At the HSE06 on r2SCAN+rVV10 geometries level, N in place of O at the 180° domain wall on (010) in polar orthorhombic (Pca21) HfO2 (with the tetragonal pattern reversed and the polar layers in register, which is locally Pbca, at -2% biaxial strain across the polar axis, charge -1, defect at (0.25, 0.75, 0.25) of the non-polar parent's cell, 3-fold O site, one defect per 52 Å² of wall) (remark: not checked against measurements; uncorrected for its images' field, which can attract the wall) shows a binding energy between defect and domain wall, E_b > 0 for attraction of 0.043 eV and an energy difference between the two domains (absolute value) of 0.002 eV.

At the DD-PBE0 on HSE06 geometries level, the P–vacancy complex (P_Si–V_Si) in zircon-type HfSiO4 (charge 0, spin 1/2, about C1 symmetry, nucleus: O with 1 O at 1.31 Å and 2 Hf at 2.18 to 2.29 Å, 1.31 Å from the atom with the most spin) shows a ¹⁷O A_iso of -27.4 MHz, an electron–nuclear dipolar coupling constant T for ¹⁷O (A∥ = A_iso + 2T) of -47.7 MHz, an e²qQ/h for ¹⁷O of -14.0 MHz and a site spin magnetisation (Voronoi-cell integration) of 0.260 electrons.

According to DD-PBE0 on HSE06 geometries, the Hf–La complex (Hf_Al–La_Al) in alpha-Al2O3 (charge +2, spin 1/2, about C1 symmetry, nucleus: Al with 6 O at 1.77 to 2.23 Å, 2.23 Å from the atom with the most spin) (remark: the isotropic part lacks core polarization) has an isotropic component of the aluminum-27 hyperfine interaction of -22.2 MHz and an axial part b of the aluminum-27 hyperfine interaction (A∥ = A_iso + 2b) of 0.38 MHz.

According to rev-vdW-DF2, TaF5(ads) → TaF4(ads) + F(ads) on Al-terminated Al3Ta(110), CH3-precovered at 7.2 nm⁻² (1.4 nm² cell) (remark: the layer has a lower arrangement that the search missed; the saddle has no imaginary mode on a rigid slab; the layer rearranges into a lower form than its reference) has a transition-state Ta–F bond length for the bond being broken of 2.58 Å and a zero-point vibrational energy correction to the forward reaction barrier of -0.01 eV.

According to DFT (PBEsol), the band of the bend of OH bonded to Si (the higher in wavenumber of 2 such; one mode per cell) at the reacting site after the step B-O-H* + HfCl4 → B-O-HfCl3* + HCl (earlier: BCl3 binds at O-H and loses Cl as HCl, then H2O replaces the grafted group's Cl with OH, releasing HCl (twice)) on α-cristobalite SiO2(101) with 4.9 single silanols per nm² (1.6 nm² cell) (remark: not checked against measurements; the product may have lower forms) has a per-cell infrared absorption intensity for light polarized normal to the surface of 15 km/mol.

At the r2SCAN meta-GGA level, an In atom (with a share of the trapped electrons; neighbours O at 2.12, 2.23, 2.33, 2.47 and 2.53 Å; nearest metal In at 3.02 Å; 4.18 Å from the defect) at interstitial H (charge -1; as a hydroxyl; nearest metals Zn at 2.4 Å, Zn at 2.5 Å, Ga at 2.9 Å, Ga at 3.2 Å and In at 3.3 Å) in amorphous In-Ga-Zn oxide (In:Ga:Zn = 3:1:2) (remark: such values missed their lab check, which had only other elements; a learned potential made the glass; it may ionize in a larger cell; metals trap two of the electrons, and in HSE06 such forms are almost never as stable as charge +1; includes a lasting rearrangement of the glass) shows a ¹¹⁵In C_Q of -354 MHz and an asymmetry parameter η of the electric field gradient tensor of 0.48.

According to LAK on r2SCAN geometries, Be-doped AlSb (F-43m, 2.7×10²⁰ cm⁻³, 1.56% of Al sites substituted) (periodic array of neutral dopants, at the undoped r2SCAN+rVV10 lattice, no spin-orbit coupling) (remark: the same calculation in HSE06 missed its lab check) has a calculated change in E_g on adding as many holes to the undoped host in jellium of 0.007 eV, an optical effective mass m*_opt of the dopant-free host with as many holes and a uniform neutralizing background of 0.406 m_e and an unscreened intraband plasma energy ħω_p of the undoped host cell charged with an equal number of holes in jellium of 0.953 eV.

According to PBE0-D3(BJ)//ωB97X-D3(BJ), the gas-phase ligand exchange AlF3 + GeH4 → AlHF2 + GeH3F (remark: not checked against measurements) has an enthalpy of reaction at 298 K of 110.1 kJ/mol.

According to DFT (PBEsol), an isolated W adatom on a pseudomorphic Ru monolayer on Cu(111) (remark: the same calculation in r2SCAN+rVV10 missed its lab check on metal adatoms; the adatom is metastable, as it's lower once it enters or rearranges the surface; the adatom is partly embedded, or the surface buckles under it; the added element's arrangement is assumed) has an adatom binding energy relative to the free atom (negative = bound) of -8.553 eV.

According to DD-r2SCAN, C substituting for O (C_O) in wurtzite ZnO (net spin 0 μB at charge +4 and 1 μB at charge +3) (remark: the same atoms are lower as another defect; one charge is never the lowest (negative U); an unsure charge correction) has an offset ΔQ of the potential energy curve minima for charge states +4 and +3 of 6.56 amu^½ Å and a peak atomic displacement for the +4/+3 charge-state pair of 0.39 Å.

At the rev-vdW-DF2 level, Rh(CH3)(CO)2* → Rh(CO)2* + CH3* on Rh(100) (remark: this method puts whole depositions too far uphill) shows a reaction energy E_rxn, non-interacting separate adsorbates of -0.19 eV.

According to PBEsol on r2SCAN geometries, Li at an interstitial site (Li_i) in cubic Mo3Si (Pm-3n) (remark: not checked against measurements) has a dissolution energy of Li, referenced to bulk Li of 5.17 eV.

According to r2SCAN+rVV10, polar orthorhombic (Pca21) ZrO2 with La on 6.25% of the cation sites and Mo on 3.12% of the cation sites (stress-free, one quasi-random Zr29La2MoO64 cell, uniform polarization reversal with the polar and spacer layers swapping roles) has a volume per cation site at the transition state of 34.77 Å³ and a calculated bandgap energy (at the transition state) of 2.39 eV.

According to r2SCAN meta-GGA, an In atom (bonded to 6 O; 2.95 Å from the defect) at interstitial H (charge +1; as a hydroxyl; nearest metals Ga at 2.3 Å, In at 2.4 Å, In at 2.6 Å, Ga at 2.7 Å and In at 2.9 Å) in In-Ga-O in the amorphous phase (In:Ga at. ratio 1:2) (remark: not checked against measurements; a learned potential made the glass; without the cell's charged background, about 0.2 eV higher per unit of positive charge; with the core hole its sign may differ) has an initial-state In 1s core-level binding energy shift relative to the In average in the defect-free film of 0.12 eV and an In 1s BE shift (initial state only, same atom, defective minus pristine) of -0.14 eV.

At the transition-state theory on r2SCAN+rVV10 level, the reaction Si-O + CH3OH → Si-OCH3 + H-O of one molecule with one Si-O bond in methyl-terminated OSG (SiCOH) with Me/Si = 1.0 (Si22C22O33H66 cell) (at one 1.63 Å bond picked for a low transition state, with the attacked Si bonded to 3 O and 1 C, and the leaving O to 2 Si at an angle of 132° to the bond) (remark: not checked against measurements; the glass is a bond-switching model; the highest of 2 saddles; no tunnelling or back reaction) shows a log10 of the pre-exponential factor in s⁻¹ at 25 °C, including the zero-point contribution of 13.0, a log10 rate coefficient (s⁻¹, molecule already at the bond, 400 °C) of 0.9, a log₁₀ of the pseudo-first-order rate constant per bond in s⁻¹, in equilibrium with gas at 1 bar and 400 °C of -3.4, a log10 of the pre-exponential factor in s⁻¹ at 400 °C, including the zero-point contribution of 12.3, a log10 rate coefficient (s⁻¹, molecule already at the bond, 900 °C) of 5.5 and a log₁₀ of the pseudo-first-order rate constant per bond in s⁻¹, in equilibrium with gas at 1 bar and 900 °C of -0.1.

At the TASK on r2SCAN geometries level, heavily cadmium-doped GaAlAs2 (P-4m2) with 12.5% gallium-site substitution (1.4×10²¹ cm⁻³) (ordered alloy, periodic array of neutral dopants, at the undoped r2SCAN lattice, no spin-orbit coupling) (remark: not checked against measurements) shows a root-mean-square matrix element for hole scattering by dopants, multiplied by the cell volume, at wavevector transfer 0.78 Å⁻¹ and 0.23 eV from the band edge of 100 eV Å³.

According to harmonic transition-state theory on optB88-vdW//rev-vdW-DF2, the reaction Ir(cod)(Cp)* → Ir(cod)* + (Cp)* on Ir(211) precovered with 7.7 O per nm² (1.82 nm² cell, cod: 1,5-cyclooctadiene) (remark: the same calculation in rev-vdW-DF2 missed its lab check on clean surfaces' barriers; DFT didn't follow the whole path; may be too fast, as any rise to the separated fragments isn't counted) has a log₁₀ of the forward rate constant k_f (s⁻¹) at 200 °C of 3.0, a log₁₀ of the forward rate constant k_f (s⁻¹) at 300 °C of 4.6 and a log₁₀ of the forward rate constant k_f (s⁻¹) at 400 °C of 5.8.

According to one-shot HSE06 on r2SCAN+rVV10 orbitals and geometries, a Pca2_1 Hf0.5Zr0.5O2 (010) slab in vacuum (6 cation layers) (polar axis c, Hf and Zr in alternate planes, 2×1 cell, bare, doped with 1 Si for Hf per 53 Å² cell, dopants in the second cation layer) (remark: not checked against measurements) has an energy of solution of silicon from α-cristobalite, releasing monoclinic HfO2 of 0.083 eV per Si.

At the transition-state theory on r2SCAN+rVV10 with PBEsol's prefactor level, a single Zr adatom at a B step (with a triangular microfacet) of Pt(111) (remark: this method missed its lab check on barriers; the adatom is metastable, as it's lower once it enters or rearranges the surface; the slab's magnetism may be an artefact; only a scale, as the barrier is under 3 kT) shows an on-terrace surface-diffusion hopping rate per path at 400 °C of 1.5e+11 s⁻¹.

According to LAK with a full core hole on r2SCAN geometries, an O atom (neighbours Ga at 1.93 Å (which has 6 O), Ga at 1.98 Å (5 O), In at 2.24 Å (6 O), In at 2.27 Å (6 O)) in In-Ga-O in the amorphous phase (In:Ga at. ratio 3:1) (defect-free, quenched sample 8, 1 eV broadening, energy scale calibrated to ZnO's measured peak) (remark: not checked against measurements; a learned potential made the glass) has an oxygen K-edge photoabsorption cross section at peak 1 of 3 of 1.08 Mb, an O K-edge XAS peak cross-section (peak 2 of 3) of 0.76 Mb and a σ_abs at the 3rd of 3 O K-edge peaks of 0.80 Mb.

At the r2SCAN meta-GGA level, a Ga atom (bonded to 5 O; 3.27 Å from the defect) at an O vacancy holding two H (charge 0; as two H on metals; the missing O was bonded to 2 In and 2 Ga; nearest metals Ga at 2.2 Å, Ga at 2.2 Å, In at 2.3 Å, In at 2.8 Å and In at 3.4 Å) in In-Ga-O in the amorphous phase (In:Ga at. ratio 1:1) (remark: such values missed their lab check; a learned potential made the glass) shows a C_Q(⁷¹Ga) of 7.7 MHz and an asymmetry parameter η of the electric field gradient tensor of 0.49.

According to r2SCAN+rVV10, the reaction Si-O + HBr → Si-Br + H-O of one molecule with one Si-O bond in methylated silica glass (SiCOH) with three Si atoms per methyl group (simulation cell Si30C10O55H30) (lowest found in a search over such bonds) (remark: this method missed its lab check on reaction energies; the glass is a bond-switching model) has an energy change on reaction, starting from the free gas and the gas-free glass (negative when favoured) of -0.34 eV.

At the r2SCAN meta-GGA level, an In atom (bonded to 5 O and 1 H; to 6 O without the defect; 2.29 Å from the defect) at an O vacancy holding two H (charge +2; as one H on metal and a hydroxyl; the missing O was bonded to 2 In and 2 Ga; nearest metals Ga at 1.7 Å, In at 2.3 Å, In at 2.4 Å, Ga at 2.6 Å and In at 3.5 Å) in a-InGaZnO (In:Ga:Zn = 3:2:1) (remark: not checked against measurements; a learned potential made the glass; without the cell's charged background, about 0.2 eV higher per unit of positive charge; with the core hole its sign may differ) shows an initial-state In 1s core-level binding energy shift relative to the In average in the defect-free film of 0.67 eV and an In 1s BE shift (initial state only, same atom, defective minus pristine) of 0.55 eV.

According to B3LYP-D4/C-PCM, TS2 for the aqueous HO2⁻ oxidation of the Si-Si bond in the SiF3-SiH2OH silicon cluster (3 further explicit waters, etchant at 1 mol/L, multistep oxidation; at this point: Si-O forms, Si-Si breaks, O-O breaks and 3 H transfers) has a length of the Si–Si bond to the leaving group of 2.444 Å and an imaginary frequency magnitude of 414 cm-1.

At the rev-vdW-DF2//r2SCAN+rVV10 level, the etch step *La + *OH + HCl(g) → *La-Cl + H2O(g) (HCl turning OH into H2O) on hydroxylated hexagonal La2O3(0001), with 10.0 OH per nm² (1.20 nm² cell) (remark: not checked against measurements; a higher saddle may lie on the way; includes a rearrangement after desorption; no saddle was found; the surface has many forms, and lower ones may exist; the surface is metastable, as it has a lower form) shows an overall energy barrier (largest increase from any state to a subsequent one, including desorption) of 0.31 eV.

At the LC-ωPBE-D3(BJ)/SMD//B3LYP-D4 level, the wet-etch step in which aqueous F⁻ together with NH4⁺ breaks the Si-O bond of Si(OH)F2-OSi(OH)3 (cluster model for SiO2) (3 further explicit waters, etchant at 1 mol/L, its parts already together, associative path) (remark: this method missed its lab check) shows a maximum Gibbs energy rise from the reactants or any minimum to a later transition state at 25 °C of 60.7 kJ/mol and a base-10 logarithm of the per-bond Eyring rate in s⁻¹ at 25 °C and a pre-associated etchant concentration of 1 mol L⁻¹ of 2.2.

According to DD-r2SCAN + one-dimensional multiphonon theory with HSE06 coupling, Cd substituting for Ti (Cd_Ti) in tetragonal TiSrO3 (net spin 1 μB at charge +1 and 0 μB at charge 0, in a metastable form at charge 0) (remark: depends on the cell's size; may include a distortion of the host itself; from an extrapolated curve; such values missed their lab check badly, and real capture can be far faster) has a direct nonradiative multiphonon hole capture cross section at T = 300 K, initial charge state 0 of 2.7e-16 cm².

According to PBE0-D3(BJ) on r2SCAN+rVV10 geometries, the reaction Na-O + H2 → Na-H + H-O of one molecule with one Na-O bond in amorphous-phase Na2Si2O5 (at one 2.41 Å bond picked for a low transition state, with the attacked Na bonded to 4 O, and the leaving O to 1 Si and 4 Na at angles of 76°, 89°, 112° and 137° to the bond) (remark: a learned potential made the glass) has a calculated band gap E_g at Γ of the pristine host (no molecule present) of 6.20 eV, a calculated supercell band gap at Γ with the unreacted molecule nearby of 6.29 eV, a calculated gamma-point energy gap of the simulation cell at the TS geometry of 4.88 eV and a calculated supercell band gap at Γ in the product state of 4.72 eV.

At the r2SCAN+rVV10//rev-vdW-DF2 level, the Si-terminated HfSi(210) slab (bulk axes b < c < a) with adsorbed cyclic C(CH3)(SiI3)CHCHCHCH (remark: the same calculation in rev-vdW-DF2 missed its lab check on binding energies; an adsorbate has partly split; some starts fell apart, so it may be short-lived) shows an adsorption free energy in the harmonic approximation at 200 °C and 10 Pa of -0.95 eV, an adsorption free energy in the harmonic approximation at 300 °C and 10 Pa of -0.65 eV and an adsorption free energy in the harmonic approximation at 400 °C and 10 Pa of -0.35 eV.

According to harmonic transition-state theory on r2SCAN+rVV10//rev-vdW-DF2, the reaction Sc(MeCp)3* → Sc(MeCp)2* + (MeCp)* on Al/Sc-terminated Al3Sc(111) precovered with 6.9 H per nm² (2.03 nm² cell) (remark: the same calculation in rev-vdW-DF2 missed its lab check on clean surfaces' barriers; the barrier may be too high, as the path starts above the reactants' lowest state; the surface itself rearranges; the search may have missed a lower arrangement of the layer; any barrier to entering the layer is left out; no saddle was found on the path; may be too fast, as any rise to the separated fragments isn't counted) has a log₁₀ of the reaction probability per gas-surface collision at 300 °C, without blocking by the layer of -1.4.

According to HSE06 hybrid DFT, Pt migration by the interstitial mechanism in rutile SnO2 (P42/mnm) (path: the lowest for long-range travel along one line, charge +2) (remark: not checked against measurements) has a lowest eigenvalue of the saddle-point elastic dipole tensor relative to the orientation-averaged ground state (positive for lattice expansion) of -2.7 eV, an intermediate principal value of the saddle-point elastic dipole tensor relative to the orientation-averaged ground state (positive = expansive) of 0.4 eV and a highest principal value of the activation elastic dipole tensor (saddle point minus orientation-averaged ground state, positive for expansion) of 0.4 eV.

According to LAK on r2SCAN geometries, an O atom (bonded to 1 Ga and 2 Zn; 3.81 Å from the defect) at interstitial H (charge +1; as a hydroxyl; nearest metals Ga at 2.4 Å, Zn at 2.6 Å, Ga at 3.2 Å, Zn at 3.4 Å and Zn at 3.6 Å) in Ga-Zn-O in the amorphous phase (Ga:Zn at. ratio 1:1) (remark: such values missed their lab check; a learned potential made the glass; includes a lasting rearrangement of the glass) has a ¹⁷O quadrupole coupling constant (C_Q) of 4.83 MHz.